{"compound": "L12 TiRh3", "system": "silver replacing rhodium (AgRh), substituted fraction x = 1/24", "method": "DFT (r2SCAN)", "substitution energy [eV]": 1.2}
{"compound": "Sc8SnSb5", "space_group": "I-4", "system": "bismuth replacing antimony (BiSb) (site 1 of 2), substituted fraction x = 1/10", "method": "TM", "remark": "doubtful: it includes the strain energy of another functional's geometry", "substitution energy [eV]": 0.7}